Calculated properties

Compound & Space group & Case & Theory & Remark & ²⁹Si a$_{iso}$ [MHz] & ²⁹Si anisotropic hyperfine parameter b (with A∥ = a + 2b) [MHz] \\
\hline
4H-silicon carbide & P6$_3$mc, No. 186 & pair made of substitutional fluorine on the carbon site and substitutional germanium on the silicon site, 4H polytype, charge 0, spin 1/2, on the hexagonal site of Si and the quasi-cubic site of C, about C1 symmetry, nucleus: Si with 3 C at 1.83 to 1.85 Å and 1 Si at 2.65 Å, with the most spin & PBEsol on HSE06 geometries & the isotropic part lacks core polarization & -86.6 & -46.0 \\
diamond cubic silicon & - & pair made of a substitutional indium dopant and a substitutional platinum dopant, charge 0, spin 1/2, about Cs symmetry, nucleus: Si with 4 Si at 2.34 to 2.36 Å, 6.13 Å from the atom with the most spin, mean of 2 alike & PBEsol on HSE06 geometries & the isotropic part lacks core polarization & -20.7 & -4.07 \\
m-zirconia & - & pair made of substitutional germanium on the zirconium site and substitutional silicon on the zirconium site, charge -1, spin 1/2, about C1 symmetry, nucleus: Si with 4 O at 1.65 to 1.71 Å, part of the defect, 3.95 Å from the atom with the most spin & PBEsol on HSE06 geometries & this charge is never the stable one; the isotropic part lacks core polarization & -3.59 & 0.23 \\
zincblende Si$_{0.5}$Ge$_{0.5}$ & - & substitutional yttrium on the silicon site, an ordered alloy, charge 0, spin 1/2, about Cs symmetry, nucleus: Si with 4 Ge at 2.37 to 2.42 Å, 2.37 Å from the atom with the most spin, mean of 2 alike & DD-PBE0 on HSE06 geometries & sensitive to the k-mesh; the isotropic part lacks core polarization & -23.0 & -2.26 \\
alpha-quartz germanium dioxide & - & pair made of substitutional fluorine on the oxygen site and substitutional silicon on the germanium site, charge 0, spin 1/2, about C1 symmetry, nucleus: Si with 1 F at 1.60 Å and 3 O at 1.60 to 1.62 Å, part of the defect, 3.58 Å from the atom with the most spin & r2SCAN on HSE06 geometries & this charge is never the stable one; the isotropic part lacks core polarization & -4.05 & -0.40 \\
β-Ga2O3 & C2/m & Si on Ga's site next to Zn on Ga's site, charge +1, spin 1/2, on the Ga site with 4 O at a mean 1.84 Å and the Ga site with 4 O at a mean 1.84 Å, about C1 symmetry, nucleus: Si with 4 O at 1.63 to 1.66 Å, part of the defect, 4.72 Å from the atom with the most spin & HSE06 & the isotropic part lacks core polarization & 0.15 & -0.13 \\
Si2N2O & Cmc21 & vanadium (V, which isn't a vacancy) on Si's site, charge 0, spin 1/2, about C1 symmetry, nucleus: Si with 1 O at 1.62 Å and 3 N at 1.72 Å, 3.03 Å from the atom with the most spin, mean of 2 alike & HSE06 & the isotropic part lacks core polarization & -27.9 & -1.91 \\
α-quartz silica & P3$_2$21, No. 154 & pair made of substitutional gallium on the silicon site and substitutional phosphorus on the silicon site, charge +1, spin 1/2, about C1 symmetry, nucleus: Si with 4 O at 1.60 to 1.64 Å, 3.87 Å from the atom with the most spin & HSE06 & HSE06, which gave the structure, may spread the hole too far; the isotropic part lacks core polarization & 3.69 & -0.52 \\